Mg4CdS5 [I-4m2] was studied in DFT (r2SCAN), where its electron effective mass equals 0.29 m_e.

VCoGe [F-43m] was studied in DFT (r2SCAN), where its electron effective mass equals 0.43 m_e.

Within DFT (PBEsol), BiIr₂Ti₂Sb [P4̄m2, no. 115] (remark: doubtful) is found to have an electron effective mass of 0.68 m_e.

Within TASK, KIrS2 [P-3m1] is found to have an electron effective mass of 0.55 m_e.

Zn₃PbTeSe₃ [Pm, no. 6] was studied in HISS, where its electron effective mass equals 0.32 m_e.

AlYCO [P6₃mc, no. 186] was studied in hybrid DFT (HSE06), where its electron effective mass equals 0.47 m_e.

Within rVV10, PtTeCl₂ [P1̄, no. 2] is found to have an electron effective mass of 0.47 m_e.

strontium metaniobate (SrNb₂O₆) [C2/m, no. 12] was studied in MGGAC, where its electron effective mass equals 1.18 m_e.

Within SCAN, lithium hexafluorosilicate (Li₂SiF₆) [P3̄1m, no. 162] is found to have an electron effective mass of 0.69 m_e.

VTlOBr₃Cl [P1, no. 1] was studied in DFT (r2SCAN) (remark: doubtful), where its electron effective mass equals 1.23 m_e.

Sc₂YLaGe₂O₁₀ [C2, no. 5] was studied in r2SCAN+D3(BJ)-ATM, where its electron effective mass equals 0.49 m_e.

ordered SrSn₂Te₂.₅S₀.₅ [C2/m, no. 12] was studied in revTPSS, where its electron effective mass equals 0.16 m_e.

Within DFT (LDA), Sn₃TiS₄Se₄ [P3m1, no. 156] (remark: doubtful: the gap is so narrow that the bands may be inverted) is found to have an electron effective mass of 0.98 m_e.

CsTlO2 [R3m] was studied in DFT (r2SCAN), where its electron effective mass equals 0.33 m_e.

Within hybrid DFT (HSE06), ordered GeS₀.₂₅Se₀.₅Te₀.₂₅ [C2/m, no. 12] (remark: doubtful) is found to have an electron effective mass of 0.11 m_e.

Ca2SiSe4 [Ama2] was studied in EV93, where its electron effective mass equals 0.55 m_e.

Within r2SCAN+rVV10, CrCu₂S₄ [I4̄2m, no. 121] is found to have an electron effective mass of 1.59 m_e.

K2NbAsO6 [Fm-3m] was studied in DFT (PBEsol), where its electron effective mass equals 0.35 m_e.

Within DFT (PBEsol), ordered AlP₀.₂₅As₀.₅Sb₀.₂₅ [P4̄m2, no. 115] is found to have an electron effective mass of 0.28 m_e.

ZrIn₃Sc₃Se₈ [R3̄m, no. 166] was studied in HLE16 (remark: doubtful), where its electron effective mass equals 0.96 m_e.

CuSiAsO [R3m, no. 160] was studied in hybrid DFT (HSE06), where its electron effective mass equals 0.32 m_e.

Y₂SeS₂ [C2/m, no. 12] was studied in DFT (r2SCAN), where its electron effective mass equals 0.44 m_e.

Within DFT (LDA), BAl₆P₆As [R3m, no. 160] is found to have an electron effective mass of 0.22 m_e.

VCdMgO₄ [Cm, no. 8] was studied in DFT (r2SCAN) (remark: doubtful), where its electron effective mass equals 1.58 m_e.